First-principles data

formula	space group	system	method	remark	result
V$_{4}$N	Pm-3m	+1% biaxial strain parallel to (110)	r²SCAN	-	crystal density 6.090 g/cm3; mean nearest-neighbour (NN) spacing 2.097 Å; shortest center-to-vertex distance in the V coordination polyhedron 1.940 Å; longest V bond length in the first coordination shell 2.792 Å; out-of-plane strain ε$_{⊥}$ for the (110) orientation -2.535 %
Na3GaI4	I4/mmm	-	MS2	doubtful: it includes the strain energy of another functional's geometry	ΔE$_{f}$ -1.15 eV/atom
WRe$_{2}$S$_{2}$Se$_{4}$	Cm	-	rev-vdW-DF2	-	ΔE$_{f}$ -0.42 eV/atom
Fe$_{5}$Co$_{2}$	C2/m	-	mBEEF	-	density of electronic states g(E) within roughly 0.2 eV on either side of the Fermi level 0.397 states/eV per atom; spin polarization near the Fermi level -31.26 %; largest atomic spin magnetic moment 2.687 μB
ordered TiAs$_{0.125}$P$_{0.375}$Sb$_{0.5}$	I4/mmm	-	HSE	-	ΔE$_{f}$ -0.62 eV/atom
Fe$_{5}$Si	P-3m1	-0.5% biaxial strain parallel to (0001)	GGA-PBEsol	-	elastic strain energy 0.953 meV/atom; ⟨σ$_{∥}$⟩ (tension positive) -2.393 GPa
ZrP$_{12}$	Fm-3m	-	r2SCAN+rVV10+SOC	-	cell volume per atom 19.2 Å³/atom
BaFeIrO6	P312	at 1.5 GPa	r²SCAN	doubtful	c$_{44}$ 37.88 GPa; largest atomic spin magnetic moment 2.202 μB; VRH Poisson's ratio 0.334; longitudinal acoustic velocity (polycrystalline average) 5.093 km s⁻¹; S-wave velocity of the polycrystalline material 2.543 km s⁻¹; θ$_{D}$ from the mean sound velocity 352.5 K
Ag$_{2}$CrO$_{2}$	P-3m1	FM configuration	GGA-PBEsol	-	cell volume per atom 12.7 Å³/atom
Fe3Co2	P-3m1	-3% biaxial strain in the (0001) plane	GGA-PBEsol	-	density of electronic states g(E) within roughly 0.2 eV on either side of the Fermi level 0.683 states/eV per atom; spin polarization near the Fermi level -46.02 %; largest atomic spin magnetic moment 2.698 μB; elastic strain energy 24.20 meV/atom; ⟨σ$_{∥}$⟩ (tension positive) -10.53 GPa
Y$_{4}$AuAsSe$_{2}$	P-1	-	GGA-PBEsol	-	calculated VBM–CBM gap 0.00 eV
CsMnFeO$_{6}$	P-31c	-	r²SCAN	not the ground state	crystal density 4.099 g/cm3; mean nearest-neighbour (NN) spacing 1.950 Å; cell parameter a 4.905 Å; length of lattice vector c 13.21 Å